Calculated properties

According to r2SCAN+rVV10 shifted to the HSE06 gap, AuS2Y (space group C2/c, No. 15) has a computed onset above band gap of 0.36 eV, an onset of direct absorption at 10 per μm of 3.03 eV, a direct absorption at 589 nm of 0.00 per μm and an efficiency of an ideal solar cell 0.5 μm thick by direct absorption of 8.1 %.